Simulation summary

When amorphous tantalum lanthanum titanium oxide (Ta0.76La0.16Ti0.08O2.3) is calculated with r²SCAN (remark: a learned potential made the glass), the static dielectric constant is 18.268.
When amorphous silicon magnesium oxide (Si0.78Mg0.22O1.78) is calculated with r2SCAN+rVV10 (remark: a learned potential made the glass; this method failed its lab check; its conductivities tend to be low), the Allen-Feldman thermal conductivity (600 K) is 1.05 W/(m K).
When amorphous zinc gallium aluminum oxide (Ga/(Zn+Ga+Al) = 0.29, Al/(Zn+Ga+Al) = 0.17) is calculated with r2SCAN with HSE06's shift (remark: a learned potential made the glass), the refractive index at 633 nm is 1.898.
We ran r2SCAN+rVV10 on amorphous SiC0.176 (2.364 g/cm3) (remark: a learned potential made the glass; this method failed its lab check; its conductivities tend to be low) and found that its Allen-Feldman thermal conductivity (600 K) is 0.769 W/(m K).
When amorphous hafnium lanthanum oxide (Hf0.94La0.06O1.97) is calculated with r2SCAN with HSE06's shift (remark: a learned potential made the glass), the calculated Tauc gap is 5.408 eV and the refractive index at 633 nm is 2.081.
When amorphous In71Sn18Al11 oxide is calculated with r2SCAN+rVV10 (remark: a learned potential made the glass; this method failed its lab check; its conductivities tend to be low), the Allen-Feldman thermal conductivity (600 K) is 0.880 W/(m K).
When amorphous Ta51Si49 oxide is calculated with r2SCAN with HSE06's shift (remark: a learned potential made the glass), the calculated Tauc gap is 5.050 eV and the refractive index at 633 nm is 1.762.
We ran r2SCAN+rVV10 on amorphous B0.549C0.451:H (18 at.% H, 2.397 g/cm3) (remark: a learned potential made the glass; the glass is under strong stress; this method failed its lab check; its conductivities tend to be low) and found that its Allen-Feldman thermal conductivity (100 K) is 0.448 W/(m K), its Allen-Feldman thermal conductivity (150 K) is 0.803 W/(m K), its Allen-Feldman thermal conductivity (200 K) is 1.13 W/(m K), its Allen-Feldman thermal conductivity (250 K) is 1.40 W/(m K), its Allen-Feldman thermal conductivity (400 K) is 1.94 W/(m K) and its Allen-Feldman thermal conductivity (500 K) is 2.14 W/(m K).
We ran r2SCAN+rVV10 on amorphous Hf68Zr17Al10Si5 oxide (remark: a learned potential made the glass) and found that its mean Born charge (Al) is 3.11 e, its mean Born charge (Hf) is 4.97 e, its mean Born charge (O) is -2.43 e, its mean Born charge (Si) is 3.54 e and its mean Born charge (Zr) is 5.11 e.
We ran r2SCAN+rVV10 on amorphous Si2Se3 (remark: a learned potential made the glass) and found that its harmonic heat capacity (500 K) is 0.405 J/(g K) and its harmonic heat capacity (600 K) is 0.411 J/(g K).
We ran r2SCAN+rVV10 on an amorphous solid of 7.7% H, 50.2% N, 42.1% Si by atoms, at 2.9 g/cm³ (remark: a learned potential made the glass; this method failed its lab check; its conductivities tend to be low) and found that its Allen-Feldman thermal conductivity (600 K) is 1.66 W/(m K).
When amorphous gallium tin zinc oxide (Sn/(Ga+Sn+Zn) = 0.4, Zn/(Ga+Sn+Zn) = 0.17) is calculated with r2SCAN+rVV10 (remark: a learned potential made the glass), the Cahill-Pohl minimum thermal conductivity at 300 K is 1.0 W/(m K), the Cahill-Pohl minimum thermal conductivity at high temperature is 1.1 W/(m K), the longitudinal speed of sound is 5.35 km/s and the transverse speed of sound is 2.76 km/s.